DFT results

At the DFT (r2SCAN) level, orthorhombic MnFe2 (#69) shows a computed electronic band gap of 0.00 eV.
At the DFT (LDA) level, orthorhombic Ge2Cd2SeTe3 (#47) (remark: doubtful) shows a DOS near EF (about ±0.2 eV) of 0.200 states/eV per atom.
According to DFT-PBEsol, tetragonal TiWTe8 (#89) (+1.2% (001) biaxial strain) has an out-of-plane strain ε⊥ for the (001) orientation of -0.437 %.
According to DFT-PBEsol, trigonal Ba2SrSi6 (#164) has a mean atomic volume of 24.0 Å3/atom.
At the DFT-PBEsol level, monoclinic Y2Sc2AlInN6 (#10) (-3% (001) biaxial strain) (remark: doubtful) shows an electron effective mass of 0.34 m0.
According to SCAN, orthorhombic ZrPb2O6 (#21) (remark: doubtful) has an electron effective mass of 1.85 m0.
According to DFT-PBEsol, monoclinic MnFe5 (#10) (-1% (010) biaxial strain) has a net magnetic moment μ of 1.85 Bohr magnetons per atom.
At the DFT (LDA) level, Pb2NbTiO6 (P4/mmm) (+2.4% biaxial strain in the (110) plane) shows a lattice parameter along the a axis of 3.958 Å, a cell parameter along the c axis of 8.091 Å, a crystallographic density Dx of 8.539 g/cm3, an average nearest-neighbor distance ⟨dNN⟩ of 2.132 Å, a shortest Ti–neighbor distance in the first coordination shell of 1.979 Å and a longest Ti bond length in the first coordination shell of 2.007 Å.